* K3Na2Sr3Nb4Mo4O24 [C2], element: Nb: r²SCAN mean screening shift of Nb 3d5/2 0.31 eV